DFT results

HSE06 hybrid DFT predicts that ordered Sn0.125Si0.1875Ge0.6875 [Pm, #6] (remark: doubtful: it includes the strain energy of another functional's geometry) has an energy relative to the composition-weighted average of Sn5Ge11 and Si5Ge11 in their Pm forms of 30.33 meV atom⁻¹.
DFT-LDA gives ordered Sn0.0625Si0.25Ge0.6875 [Pm, #6] an energy relative to the composition-weighted average of Sn5Ge11 and Si5Ge11 in their Pm forms of 11.20 meV atom⁻¹.